Formula  System  Functional  Remark  Intrinsic coercive field from the maximum slope of the switching path, forward [MV/cm]  Theoretical intrinsic coercivity from the steepest slope of the polarization-reversal path, backward [MV/cm]
Y-doped wurtzite GaN with Y on 8.33% of cation sites  (0001) film, +1% biaxial strain, Ga$_{44}$Y$_4$N$_{48}$ SQS cell, homogeneous polarization switching via the h-BN-like structure  r2SCAN  the same calculation in r2SCAN+rVV10 missed its lab check; real films switch at far lower fields  37.8  37.9
Pca2_1 Hf$_{0.5}$Zr$_{0.5}$O$_2$:W with 6.25% W and 3.12% charge-compensating vacancies, both on the cation sublattice  zero external stress, single Zr$_{15}$Hf$_{14}$W$_2$O$_{64}$ SQS cell, concerted ferroelectric switching by O migration across the cation layers via Pbcm  LDA  the same calculation in r2SCAN+rVV10 missed its lab check; real films switch at far lower fields  17.9  21.0
ZrO$_2$ (polar orthorhombic, No. 29) doped with Lu and Nb on 12.5% and 12.5% of the cation sites respectively  zero external stress, single Zr$_{24}$Lu$_4$Nb$_4$O$_{64}$ SQS cell, concerted ferroelectric switching via tetragonal geometry  PBEsol  the same calculation in r2SCAN+rVV10 missed its lab check; real films switch at far lower fields  8.4  9.4
Sn-alloyed polar Pca2₁ HfO$_2$ with Sn on 3.12% of cation sites  zero external stress, single Hf$_{31}$SnO$_{64}$ SQS cell, concerted ferroelectric switching via tetragonal geometry  LDA  the same calculation in r2SCAN+rVV10 missed its lab check; real films switch at far lower fields  19.0  19.1
Pca2₁ HfO$_2$ with Zr on 25% of cation sites, the dopants filling neighbouring cation planes one after another along a  Hf$_{24}$Zr$_8$O$_{64}$ simulation cell under stress-free conditions, homogeneous 180° switching through the Pbcm structure with oxygen crossing the metal-atom planes  r2SCAN  the same calculation in r2SCAN+rVV10 missed its lab check; real films switch at far lower fields  17.3  17.4
Ce-alloyed polar Pca2₁ Hf$_{0.5}$Zr$_{0.5}$O$_2$ with Ce on 9.38% of cation sites  stress-free, one SQS (Zr$_{15}$Hf$_{14}$Ce$_3$O$_{64}$), homogeneous switching, polar layers become spacers and spacers become polar  r2SCAN  the same calculation in r2SCAN+rVV10 missed its lab check; another path to the same state is lower; real films switch at far lower fields  11.4  11.4
Dy-doped wurtzite GaN with Dy on 8.33% of cation sites  stress-free, single Ga$_{44}$Dy$_4$N$_{48}$ special quasirandom structure, collective polarization reversal through the hexagonal-BN-like intermediate  PBEsol  the same calculation in r2SCAN+rVV10 missed its lab check; real films switch at far lower fields  34.7  34.8
Pca2₁ Hf$_{0.5}$Zr$_{0.5}$O$_2$ with 6.25% Gd on cation sites, compensated by vacancies on 1.56% of O sites  Hf$_{15}$Zr$_{15}$Gd$_2$O$_{63}$ SQS (one configuration), (001) film strained biaxially by +3%, collective polarization reversal, anions crossing the cation planes, Pbcm-mediated  LDA  the same calculation in r2SCAN+rVV10 missed its lab check; real films switch at far lower fields  15.5  14.5